Calculated properties

vdW-DF3-opt2 gives dibarium nitride (R-3m) a ΔH_f of -0.60 eV per atom. r2SCAN meta-GGA predicts that RaLa2U2O10 (R-3m) has a mass density of 8.48 g/cm^3, an energy above the lowest-energy combination of other phases of 52 meV atom⁻¹ and an E_coh of 6.76 eV per atom. GGA-PBE gives Na3CuMn2S4 (I-42m) a net magnetization of 0.00 μB/atom. r2SCAN meta-GGA predicts that NiAs-type cobalt monoantimonide has a net magnetization of 0.00 μB/atom. HSE06 hybrid DFT predicts that Ra3Ba2Zr3O11 (P4/mmm) has a calculated min. direct gap of 4.66 eV. r2SCAN meta-GGA gives MnLiN (P4_2/mmc) a volume per atom of 9.9 A^3/atom. r2SCAN meta-GGA gives Mn2NiAuBi2 (P-4m2) a volume per atom of 21.1 A^3/atom. r2SCAN+rVV10 gives BaP2 (C2/c) an energy above the lowest-energy combination of other phases of 24 meV atom⁻¹. GGA-PBE gives FeCu2S4 (P-42m) a net magnetization of 0.00 μB/atom. GGA-PBE predicts that Al2PtLaGe (I4mm) has a mass density of 7.54 g/cm^3, an energy above the lowest-energy combination of other phases of -44 meV atom⁻¹, an E_coh of 5.03 eV per atom and a total density of states (TDOS) at E_F of 0.28 per eV per atom. HSE06 hybrid DFT predicts that magnesium alanate (P-3m1) has a calculated band-gap energy of 5.74 eV. GGA-PBE gives Au4Tm3 (R-3) a bulk modulus B of 94 GPa.